Computed values

According to HSE, Sc<sub>6</sub>Zn<sub>2</sub>CO (Fm-3m) (remark: doubtful: the cell and its end members may not have kept one structure) has an energy of mixing from Sc3ZnO and Sc3ZnC in the Pm-3m structure of -59.95 meV/atom.